Crystal, System, Theory, Remark, Minimum adsorbate–surface Al–Ir distance [Å], Maximum Al–C bond distance in the adsorbate [Å], C-H bond length of the adsorbed species [Å]
Al(CH3)2 on Al/Ir-terminated IrAl(110) with 7.8 preadsorbed CH3 per nm², simulation cell of 1.02 nm² in the surface plane, rev-vdW-DF2, an adsorbed state may be short-lived, 2.48, 2.00, 1.10